First-principles data

Compound, Space group, System, Functional, Remark, Result
La6Sb3As2Te, "C2/m, monoclinic", "neutral lanthanum vacancy defect (next to 3 As and 3 Sb), supercell size: 36 atoms", TM, -, density of electronic states g(E) within roughly 0.4 eV on either side of the Fermi level 0.256 states/eV per atom
ScIn2GaO6, "Cm, monoclinic", "neutral antisite gallium on the indium sublattice (site 1 of 2), vs. pure elements, 30 atoms/cell", PBEsol, -, defect formation energy -0.9 eV
V4Ru8Ga3Si, "Pmmm, orthorhombic", -, MACE-MPA-0 (machine-learned potential), -, formation energy per atom -0.4 eV per atom
Ba3SnTe4, Pmm2, -, HSE06, -, a 4.843 Å; unit-cell edge length b 13.79 Å; cell parameter along the c axis 4.997 Å; mass per unit volume 5.182 g/cm^3; mean nearest-neighbour distance 3.318 Å; mean separation ⟨d⟩ between barium and its 6 closest neighbors 3.486 Å
ordered Cd0.5Zn0.5S, "Pm, monoclinic", -, PBEsol, -, calculated maximum gap around the Fermi energy 1.264 eV; calculated highest occupied to lowest unoccupied eigenvalue gap 1.264 eV
ZrTiSiGe(010) surface, "Pm, monoclinic", film 16.6 angstroms in thickness, vdW-DF3-opt2, doubtful: it includes the strain energy of another functional's geometry, specific surface energy 1.9 J/m^2
Ru5AuGa6, "Immm, orthorhombic", -, r2SCAN, -, density of electronic states g(E) within roughly 0.4 eV on either side of the Fermi level 0.415 states/eV per atom
Mo3Pd13, "Amm2, orthorhombic", "neutral molybdenum vacancy defect (next to 1 Mo and 11 Pd), supercell size: 32 atoms", HSE06, -, density of electronic states g(E) within roughly 0.4 eV on either side of the Fermi level 0.622 states/eV per atom
YNb2Al4, I4/mmm, "W substituting for Nb, 1 in 8", PBEsol, -, energy of substitution 0.4 eV
CoAl6Si2, "P31m, trigonal", "indium substituting for silicon, site fraction 1/12", BLYP, -, density of electronic states g(E) within roughly 0.4 eV on either side of the Fermi level 0.260 states/eV per atom
CaCu4Zn4, -, "(101) film, film thickness ~11 Å, plane indexed on the ordered lattice, Au replacing the outermost Cu atoms", PBEsol, -, density of electronic states g(E) within roughly 0.2 eV on either side of the Fermi level 0.432 states/eV per atom
Ti4CoIr3As4, P-43m, -, HSE06, -, formation energy per atom -1.0 eV per atom